Task: estimate the transition-state theory on rev-vdW-DF2//r2SCAN+rVV10 (no better than guessing on published processes) result for the initial uptake of methoxo(methyl)bis(methylcyclopentadienyl)hafnium with no inhibitor on amorphous MoO$_{3}$ surface (4.1 OH nm⁻²) representing the native oxide on Mo relative to the amorphous SiO$_{2}$ surface (4.1 OH nm⁻²) (gas-phase precursor at a pressure of 10 Pa) (remark: this method missed its lab check on sticking probabilities; first steps on ideal surfaces, not a film's selectivity; one patch of a glass that a learned potential made; the reference surface relaxed to a lower form; the slab has a lower form; this approach missed its lab check on selectivity; uptake on oxidised Mo is rough).
Answer: log10 of the uptake rate on oxidised Mo over that on SiO$_{2}$ at 150 °C 0.0, log10 of the uptake rate on oxidised Mo over that on SiO$_{2}$ at 250 °C -0.1 and log10 of the uptake rate on oxidised Mo over that on SiO$_{2}$ at 350 °C -0.2